Calculated properties

| Crystal | Space group | Case | Method | Remark | ΔEf [eV] |
|---|---|---|---|---|---|
| Zr4GaSnC2 | P-6m2 | neutral antisite Zr on the Ga sublattice, 32-atom cell, from the pure elements | r2SCAN+SOC | doubtful: it includes the strain energy of another functional's geometry | 1.86 |
| Cu8In3Sn | P3m1 | neutral antisite In on the Cu sublattice (site 1 of 4), 36-atom cell, from the pure elements | r2SCAN+D3(BJ)-ATM | - | 0.96 |
| ordered Cd0.25Hg0.75Te | P-4m2 | neutral Te vacancy (next to 2 Cd and 2 Hg), 32-atom cell, from the pure elements | r2SCAN+D4 | - | 2.29 |
| YPd6Ga4 | P-6m2 | neutral Ga vacancy (9-fold site), 33-atom cell, from the pure elements | PET-MAD-S 1.6 (machine-learned potential) | - | 2.32 |
| Ti3TaC2N2 | R-3m | neutral H interstitial defect, 32-atom cell, from the pure elements | DFT-HSE06 | doubtful: it includes the strain energy of another functional's geometry | 1.79 |
| CaAu10Cu2 | P-1 | neutral Au vacancy (12-fold site), 26-atom cell, from the pure elements | DFT-r2SCAN | - | 0.84 |
| LaHI2 | - | neutral H vacancy in a sheet, 64-atom cell, from the pure elements | r2SCAN+D3(BJ)-ATM | doubtful: it includes the strain energy of another functional's geometry | 1.07 |
| Ga3N2As | P3m1 | neutral N vacancy (site 3 of 4), 36-atom cell, from the pure elements | r2SCAN+SOC | doubtful: it includes the strain energy of another functional's geometry | 3.06 |
| Ag2HgGeTe4 | I-4 | neutral Ag vacancy (site 2 of 2), 32-atom cell, from the pure elements | optB88-vdW | doubtful: it includes the strain energy of another functional's geometry | 0.34 |
| Mg3S2Se | Cc | neutral antisite Se on the Mg sublattice (site 1 of 3), 48-atom cell, from the pure elements | DFT-PBEsol | - | 4.33 |
| MgLa2InN | P4/mmm | neutral Mg vacancy, 30-atom cell, from the pure elements | rev-vdW-DF2 | doubtful: it includes the strain energy of another functional's geometry | 1.39 |
| MgZn3Si2O8 | C2 | neutral Zn vacancy (site 2 of 2), 28-atom cell, from the pure elements | revTPSS | doubtful: it includes the strain energy of another functional's geometry | 6.39 |
| CdZn6O7 | Imm2 | neutral O vacancy (site 2 of 4), 28-atom cell, from the pure elements | DFT-PBEsol | - | 3.86 |
| Cs2AgCl3 | Pnma | neutral H interstitial defect, 48-atom cell, from the pure elements | r2SCAN+D3(BJ) | doubtful: it includes the strain energy of another functional's geometry | 1.48 |
| SnGeSi2O8 | P-4 | neutral antisite Ge on the Si sublattice, 24-atom cell, from the pure elements | DFT-HSE06 | - | 3.71 |
| Ca8Y | I4/mmm | neutral antisite Y on the Ca sublattice (next to 10 Ca and 2 Y), 27-atom cell, Ca-rich | DFT-r2SCAN | - | -0.13 |
| Ti6Cu5Al | P4mm | neutral Cu vacancy (site 1 of 5), 48-atom cell, from the pure elements | DFT-r2SCAN | - | 1.32 |
| Ga2Al2P3As | Pm | neutral As vacancy, 32-atom cell, from the pure elements | PET-OMat-S (machine-learned potential) | - | 3.25 |
| Fe6Co | R-3m | neutral C interstitial, 28-atom cell, Co-rich | GAM | doubtful: it includes the strain energy of another functional's geometry | 2.91 |
| ordered Sn0.0625Si0.9375 | P3m1 | neutral Si vacancy (site 9 of 15), 64-atom cell, Si-rich | DFT-HSE06 | doubtful: it includes the strain energy of another functional's geometry | 3.63 |
| Ti3Pt2NiGe3 | P3m1 | neutral Ti vacancy (next to 6 Ge, 3 Ni and 1 Pt), 36-atom cell, from the pure elements | MACE-MPA-0 (machine-learned potential) | - | 2.57 |
| MnB2GeO6 | R-3 | neutral O vacancy, 40-atom cell, from the pure elements | r2SCAN+rVV10 | - | 5.88 |
| Sr2Zn4GeSi3 | P-4m2 | neutral H interstitial defect, 30-atom cell, from the pure elements | BEEF-vdW | doubtful: it includes the strain energy of another functional's geometry | 0.77 |
| BiInTe3 | P-1 | neutral antisite Bi on the Te sublattice (next to 3 Bi), 30-atom cell, from the pure elements | MS1 | doubtful: it includes the strain energy of another functional's geometry | 0.95 |
| La2Ir4CuGa3 | P-4m2 | neutral native Cu interstitial, 30-atom cell, from the pure elements | DFT-HSE06 | doubtful: it includes the strain energy of another functional's geometry | 1.40 |
| HgSe | Pnma | neutral Se-on-Hg antisite, 32-atom cell, Hg-rich | DFT (LDA) | doubtful: it includes the strain energy of another functional's geometry | 1.19 |
| W3MoO8 | Cm | neutral W vacancy (site 3 of 3), 36-atom cell, from the pure elements | DFT-r2SCAN | - | 0.47 |
| InGa3Al2N6 | C222 | neutral H interstitial defect, 24-atom cell, from the pure elements | SevenNet-0 (machine-learned potential) | - | 1.45 |
| K2MgCoH6 | P-3 | neutral Li interstitial defect, 30-atom cell, from the pure elements | DFT-r2SCAN | - | 0.89 |
| V2Sn2S3Se5 | - | neutral Se vacancy (site 1 of 5) in a sheet, 36-atom cell, from the pure elements | SevenNet-0 (machine-learned potential) | - | 0.50 |
| In4Al4P3As5 | Cm | neutral antisite As on the Al sublattice (next to 1 As and 3 P), 32-atom cell, from the pure elements | vdW-DF2 | doubtful: it includes the strain energy of another functional's geometry | 3.14 |
| Nb3Cu | P4/nmm | neutral Nb vacancy (next to 5 Cu and 4 Nb), 32-atom cell, Cu-rich | DFT-PBEsol | - | 2.75 |